Calculated properties

1. Ge(111) with every top Ge atom bearing a single H, etch step (*Ge)3Ge(NH2) + HF(g) → (*Ge)2GeF(NH2) + *GeH (HF breaking the Ge-Ge back bond), 1.25 nm² cell: rev-vdW-DF2//r2SCAN+rVV10 (remark: r2SCAN+rVV10 missed its lab check on barriers; a higher saddle may lie on the way; a lower path may exist) activation barrier relative to the adsorbed state 2.27 eV, TS energy relative to separated reactants 1.63 eV, E_a,rev 1.15 eV
2. F-terminated amorphous HfO₂ (6.7 F nm⁻²), Cl atom (bonded to Ti, and to 2 Hf of the surface) of intact adsorbed TiCl4, coverage 0.84 per nm²: r2SCAN on r2SCAN+rVV10 geometries (remark: one small patch, and a learned potential made the glass; the surface is metastable, as it has a lower form; a bond of the surface opens) ground-state Bader charge of Cl -0.62 e, QTAIM charge of Cl in the presence of the core hole, including the hole's charge 0.03 e, ΔN_Bader of the adsorbate (core-hole state minus ground state, overestimates charge transfer) 0.22
3. α-cristobalite SiO2(101) with 4.9 single silanols per nm², band of the O-H stretch of weakly hydrogen-bonded OH bonded to Si (the lower in wavenumber of 2 such; one mode per cell) at the reacting site after the step O-SiMe3* + AlMe3 → O-AlMe2* + SiMe4 (earlier: SiMe3(NMe2) binds at O-H and loses NMe2 as HNMe2), 1.6 nm² cell: rev-vdW-DF2 (remark: the product may have lower forms) mean internuclear distance r of the bonds taking part in the stretch 0.976 Å
4. aluminum nitride (AlN), Hg dopant on an Al site, charge 0, spin 1/2, about C3v symmetry, nucleus: Al with 4 N at 1.87 to 1.89 Å, 1.89 Å from the atom with the most spin, mean of 3 alike: PBEsol on HSE06 geometries (remark: the isotropic part lacks core polarization) isotropic ²⁷Al HFCC -14.1 MHz, b(²⁷Al) = (A_∥ − A_iso)/2 0.43 MHz
5. single Ir impurity in phosphosilicate glass at 1 P : 8 Si, mean over cells' lowest sites: PBEsol on r2SCAN geometries (remark: not checked against measurements; the glass is a bond-switching model) ε(+1/+2) − E_v 0.88 eV, ε(0/+1) − E_v 1.85 eV, acceptor ionization energy (-1/0) 3.57 eV
6. hydroxylated (-111) surface of monoclinic ZrO₂ with 4.5 bridging OH groups per nm², Cl atom (bonded to B, and to Zr of the surface; one of 2 alike) of intact adsorbed BCl3, coverage 0.75 per nm²: HSE06 ΔSCF on r2SCAN+rVV10 geometries (remark: not checked against measurements; a bond of the surface opens) Cl 2p3/2 core-level shift (CLS) from the line of Cl bound to B in gas-phase BCl₃ -2.39 eV
7. molybdenum (Mo) [Im-3m, no. 229], Al_Mo–S_Mo defect pair, 108-site supercell, 4.62 Å apart, on lattice sites 4.46 Å apart, sharing 2 host neighbours: RPBE on rescaled r2SCAN geometries (remark: the same calculation in r2SCAN missed its lab check on indium's pairs in Cu and Ag; may not be converged with the k-mesh) E_bind (> 0 attractive, < 0 repulsive) -0.018 eV
8. a Ga dangling bond (backed by three N) with added O near the interface of SiO2 on the polar faces of GaN, 0.7 Å into the GaN from interface 1, the Ga face, (0001), of GaN against SiO2: DFT-HSE06 (remark: one site in one model; the passivant also bonds to other atoms) net spin magnetic moment in charge state -1 0.00 μ_B, d(O–Ga), shortest bond of the O atom, q = -1 1.926 Å, net atomic charge on the O atom from IAO population analysis, charge state -1 -0.76 e
9. Si(111), with one OH on each top Si atom, Br atom (no bond to the surface; accepting 3 H bonds from O) of reacted HBr (split into Br (with no bond to the surface) and H (on O)), coverage 0.87 per nm²: HSE06 ΔSCF on r2SCAN+rVV10 geometries (remark: its lab check passed, but had no case like this; an idealized termination; other products may be lower) BE(Br 3d5/2) relative to E_vac of the surface prior to adsorption (single-line experimental calibration) 72.85 eV
10. dissociation of SiH₃CH₃* into CH₃* and SiH₃* on the Si-terminated CoSi₂(111) slab precovered by PF₃ at 1.8 per nm², 1.12 nm² cell: optB88-vdW//rev-vdW-DF2 (remark: not checked against measurements) energy change of the surface reaction, each species adsorbed on its own -0.47 eV
11. substitutional yttrium on an tungsten site in a-WSi₂, mean over sites: PBEsol on r2SCAN geometries (remark: not checked against measurements; a learned potential made the glass) formation energy of the substitutional atom, bulk Y and W references 0.26 eV
12. anatase TiO2 [I41/amd], Fe on Ti's site, net spin 4 μB at charge +2 and 3 μB at charge +1: DD-r2SCAN + one-dimensional multiphonon theory with HSE06 coupling (remark: the same atoms are lower as another defect; the spin is unsure; the carrier changes its orbital on the way; the host also self-traps holes; from an extrapolated curve; such values missed their lab check badly, and real capture can be far faster) σ_p(T = 300 K) for direct multiphonon capture of a hole at a defect of charge +1 3.3e-15 cm²
13. Al(Me-amd)(CH3) adsorbed on Al/Cu-terminated η2-CuAl(001) (axes b < c < a), Me-amd: N,N'-dimethylacetamidinate: r2SCAN+rVV10//rev-vdW-DF2 (remark: the same calculation in rev-vdW-DF2 missed its lab check) formation energy relative to Al(s), CH₄(g), NH₃(g) and H₂(g) 2.46 eV
14. dinickel silicide (Ni₂Si) [Pnma, no. 62], Na in solid solution, rich limits set by the pure elements or spontaneous vacancies, ignoring other compounds: optB86b-vdW on r2SCAN geometries (remark: the same calculation in r2SCAN missed its lab check) Ni-rich equilibrium activation enthalpy of diffusion via V_Ni, with its most stable site as the zero of energy 3.58 eV, equilibrium activation energy for diffusion by the Ni vacancy mechanism, relative to its most stable site (Si-rich limit) 1.50 eV
15. hydroxyl-terminated bixbyite In₂O₃(111) with 3.4 bridging OH groups per square nanometer, O atom (in C9H21O3Ti; bonded to C and Ti, and to In of the surface; one of 2 alike) of the adsorbed product of the step O-H* + Ti(OiPr)4 → O-Ti(OiPr)3* + iPrOH, coverage 0.56 per nm²: PBEsol ΔSCF on r2SCAN+rVV10 geometries (remark: its lab check passed, but had no case like this; the product may have lower forms) BE(O 1s) relative to E_vac of the surface prior to adsorption (single-line experimental calibration) 535.88 eV, ΔBE(O 1s) vs. the substrate peak 1.83 eV
16. gas-phase insertion Pt(CH3)3Cp + SiCl2 → Pt(SiCl2CH3)(CH3)2Cp: ωB97X-D3(BJ) Pt–C distance in the product (broken bond) 3.59 Å, residual Pt···C Mayer bond order in the product after cleavage of that bond 0.00, new Pt–Si bond length in the product 2.25 Å, BO_Mayer(Pt–Si) of the new bond in the product 0.94, new Si–C bond length in the product 1.85 Å, BO_Mayer(Si–C) of the new bond in the product 1.18
17. As vacancy near the As-terminated In₀.₅Ga₀.₅As(001)/Al₂O₃ interface, 1.1 Å into the In0.5Ga0.5As from interface 1, the upper As-terminated (001) face of In0.5Ga0.5As against Al2O3, at a site bonded to 1 Al + 1 Ga + 1 In, Fermi level at the VBM of In0.5Ga0.5As, against grey As: HISS (remark: one site in one model; not checked against measurements) formation energy for a defect charge of -1 3.19 eV
18. copper dialuminide (CuAl₂) [I4/mcm, no. 140], freestanding 1.12 nm (101) film, 18 atomic layers, both faces Al-terminated and cut 0.34 Å above the next Cu layer, with 4.3 F atoms/nm² adsorbed in an ordered layer on the top face, 300 K, current along [010]: RPBE on rescaled r2SCAN geometries (remark: not checked against measurements) width-normalised Sharvin conductance G_Sh/W 7.28 G₀/nm, ballistic Landauer conductance per cross-sectional area G/A 0.492 ×10¹⁵ S/m², (G_bal/A)/(G_bal/A)_bulk 0.522, ratio of electrical conductivity to that of the bulk for a common constant relaxation time 0.306
19. OH-terminated α-Al₂O₃(0001) with 15.3 bridging OH nm⁻², band of the O-H stretch of OH bonded to two Al (one mode per cell) at the reacting site before the step O-SiMe3* + TiCl4 → O-TiCl3* + SiMe3Cl (earlier: SiMe3(NMe2) binds at O-H and loses NMe2 as HNMe2), 1.4 nm² cell: DFT-PBEsol (remark: not checked against measurements) infrared intensity I_⊥ (per cell, field perpendicular to the surface plane) 1.1 km/mol
20. reaction CoCp(CO)2(g) + 12 H2O(g) → Co(s) + 7 CO2(g) + 29/2 H2(g): ωB97M-V with measured sublimation enthalpies (remark: this method missed its lab check) 298 K reaction enthalpy 2.65 eV
21. a-InGaO (In:Ga = 1:2), O atom (bonded to 2 In and 1 Ga; 3.31 Å from the defect) at an O vacancy holding one H (charge -1; as H on metal; the missing O was bonded to 2 In and 1 Ga; nearest metals In at 1.9 Å, In at 1.9 Å, Ga at 1.9 Å, In at 3.3 Å and Ga at 3.5 Å): DFT-r2SCAN (remark: not checked against measurements; a learned potential made the glass; metals trap two of the electrons, and in HSE06 such forms are almost never as stable as charge +1; without the cell's charged background, about 0.2 eV higher per unit of positive charge; with the core hole its sign may differ) initial-state O 1s core-level binding energy shift relative to the O average in the defect-free film -0.45 eV, initial-state O 1s core-level binding energy shift relative to the same atom in the defect-free structure -0.13 eV
22. amorphous Y2Si2O7, reaction Si-O + NH3 → Si-NH2 + H-O of one molecule with one Si-O bond, lowest found in a search over such bonds: rev-vdW-DF2 on r2SCAN+rVV10 geometries (remark: barely checked against measurements; a learned potential made the glass; probably about 0.2 eV too low, to judge by coupled cluster on molecules; the search is unsure in glasses with a metal; the attacked bond doesn't fully break) saddle-point energy (isolated molecule + pristine glass taken as zero) 0.45 eV
23. reactant complex of the gas-phase abstraction Cu(P(CH3)3)(acac) + CH3 → Cu(P(CH2)(CH3)2)(acac) + CH4, doublet; acac: acetylacetonate: PW6B95-D3(BJ)//ωB97X-D3(BJ) (remark: not checked against measurements) relative enthalpy ΔH at 298 K (isolated reactants taken as zero) -64.4 kJ mol⁻¹
24. wurtzite GaN [P63mc], Au on Ga's site, charge +1, spin 3/2, about C3v symmetry, nucleus: Ga with 4 N at 1.94 to 1.96 Å, 3.23 Å from the atom with the most spin, mean of 3 alike: PBEsol on HSE06 geometries (remark: the isotropic part lacks core polarization) A_iso(⁶⁹Ga) -11.7 MHz, dipolar hyperfine coupling T(⁶⁹Ga) (A∥ = A_iso + 2T) 1.18 MHz
25. the reaction Sc(MeCp)3(g) + SiH3Cl(g) → ScSi(s) + 3 cyclo[C(CH2)CHCHCHCH](g) + 5/2 H2(g) + HCl(g): r2SCAN+rVV10//rev-vdW-DF2 (remark: this method missed its lab check, putting depositions too far uphill) electronic contribution to the reaction energy 6.90 eV, ΔG at 200 °C with each gas at 1 bar 3.43 eV, ΔG at 300 °C with each gas at 1 bar 2.82 eV, ΔG at 400 °C with each gas at 1 bar 2.21 eV
26. gaseous SiMe3(NH2), name: aminotrimethylsilane: binary-encounter-Bethe (BEB) theory on G0W0 levels//ωB97X-D3(BJ) (remark: not checked against measurements) Maxwellian-averaged ionization rate coefficient at an electron temperature of 2 eV 3.4e-16 m³/s, Maxwellian-averaged ionization rate coefficient at an electron temperature of 3 eV 3e-15 m³/s, Maxwellian-averaged ionization rate coefficient at an electron temperature of 5 eV 2.1e-14 m³/s, Maxwellian-averaged ionization rate coefficient at an electron temperature of 10 eV 1.1e-13 m³/s
27. reaction Ru(cymene)(chd)* → Ru(chd)* + cymene* on Ru(10-15) precovered with 5.9 NH per nm², 1.69 nm² cell, chd: 1,3-cyclohexadiene, cymene: p-cymene: rev-vdW-DF2 (remark: this method missed its lab check on clean surfaces' barriers; the layer rearranges into a higher form than its reference, and a lower one may exist; an adsorbate's ring lies on the surface, and has nearly left its metal; an adsorbed state may be short-lived; the barrier may be far too high, as the path may not begin at the reactant's lowest pose; the search may have missed a lower arrangement of the layer) transition-state energy relative to the adsorbed reactant 1.16 eV
28. TaI₂(ads) → TaI(ads) + I(ads) on Al₃Ta(110) (Al termination, C precoverage 9.3 nm⁻²), 1.4 nm² cell: optB88-vdW//rev-vdW-DF2 (remark: this method puts whole depositions too far uphill; the surface itself rearranges; the layer rearranges into a lower form than its reference; a pose with a barely broken bond is lower; an adsorbed state may be short-lived; the layer has a lower arrangement that the search missed; the search may have missed a lower arrangement of the layer; may include a further rebuilding of the surface) energy change of the surface reaction, each species adsorbed on its own -0.63 eV
29. boron nitride (BN) [F-43m, no. 216], Ta in an interstitial position, in the lowest form on its migration path: DFT-r2SCAN (remark: not checked against measurements) relaxation volume in charge state +2 with the Fermi level at the valence band maximum 26.0 Å^3, relaxation volume ΔV_rel of the +2 charge state, Fermi energy at the conduction band edge 27.1 Å^3
30. α-PdCl₂(110), reaction Pd* + 2 Cl* + 2 CF3COOH(g) → Pd vacancy + Pd(CF3COO)2(g) + 2 HCl(g) at a top Pd atom (originally bonded to 4 Cl), 1.55 nm² cell: RPBE//r2SCAN+rVV10 (remark: r2SCAN+rVV10 missed its lab check on which materials etch) overall energy of reaction per atom etched 2.34 eV
31. Ir(111) with one fcc-bound O atom per four top-layer Ir atoms (2×2 periodicity), Ru atom (in C7H9Ru; bonded to 5 C, and to O and 3 Ir of the surface) of the adsorbed product of the step Ru(EtCp)2 → Ru(EtCp)* + EtCp*, coverage 0.98 per nm²: RPBE ΔSCF on r2SCAN+rVV10 geometries (remark: not checked against measurements; the product may have lower forms; less sure for a transition metal in a compound) core-level Ru 3d5/2 binding-energy shift (relative to Ru bonded to 10 C in gaseous Ru(EtCp)2, after adding the adsorbate-free surface's work function) 0.04 eV
32. iridium monosilicide (IrSi) [Pnma, no. 62], Mg dopant on an Ir site, rich limits set by the pure elements or spontaneous vacancies, ignoring other compounds: DFT-r2SCAN (remark: not checked against measurements) solution energy of Mg under Ir-rich conditions, relative to bulk Mg 0.70 eV, solution energy of Mg under Si-rich conditions, relative to bulk Mg -0.77 eV